{"compound": "α-AlF3", "space_group": "R-3c", "system": "interstitial Cr", "method": "r²SCAN", "shortest Cr–F separation, defect charge +2 [Å]": 1.97}